Zr2TiN3 [Immm] by PBE -> E_f -1.7 eV atom⁻¹
Sc3InAl2N6 [Cm] by BLYP (remark: doubtful: it includes the strain energy of another functional's geometry) -> E_f -1.4 eV atom⁻¹